Simulation summary

At the HSE06 ΔSCF on r2SCAN geometries level, the Al–Ba complex (Al(Hf)–Ba(Hf)) in monoclinic HfO₂ (P2₁/c, #14) (charge -3, atom: Ba with 8 O at 2.39 to 3.20 Å, part of the defect) (remark: such values missed their lab check, which had only other elements) shows a Ba 3d binding energy minus that of barium substituting for hafnium in charge state -2 of 0.14 eV.